{"compound": "RuTl2Cl2Br4", "space_group": "C2/m, no. 12", "system": "(110)-oriented surface, 17.0 Å thick layer", "method": "r²SCAN", "surface energy [J/m2]": 0.08}
{"compound": "V2Ta2CN3", "space_group": "P3m1, no. 156", "system": "(11-20)-oriented surface, 4.7 Å thick layer", "method": "r²SCAN", "surface energy [J/m2]": 1.45}
{"compound": "MoWTa3", "space_group": "C2/m, no. 12", "system": "(110)-oriented surface, 8.6 Å thick layer", "method": "EAM (force field)", "surface energy [J/m2]": 2.50}
{"compound": "BeZnTe2", "space_group": "Pmc21", "system": "(010) surface, 7.1 Å film", "method": "r2SCAN+rVV10", "surface energy [J/m2]": 0.46}
{"compound": "In2AgCa3", "space_group": "P4/mmm, no. 123", "system": "(110)-oriented surface, 5.2 Å thick layer", "method": "PET-OMAD-S (machine-learned potential)", "surface energy [J/m2]": 0.53}
{"compound": "Li2KSbSe4", "space_group": "I-42m, no. 121", "system": "(100)-oriented surface, 7.0 Å thick layer", "method": "mBEEF", "remark": "doubtful: it includes the strain energy of another functional's geometry", "surface energy [J/m2]": 0.22}
{"compound": "Ti2BN", "space_group": "Cmcm, no. 63", "system": "(001)-oriented surface, 6.0 Å thick layer", "method": "PET-MAD-S 1.6 (machine-learned potential)", "surface energy [J/m2]": 3.25}
{"compound": "IrNb", "space_group": "Pmma, no. 51", "system": "(100)-oriented surface, 13.7 Å thick layer", "method": "r²SCAN", "surface energy [J/m2]": 2.25}